DFT results

[CCSD(T)//ωB97X-D3(BJ)] gas-phase bond fission of BOI yielding BI + O (remark: not checked against measurements): energy required to break the bond at T = 0 K = 8.37 eV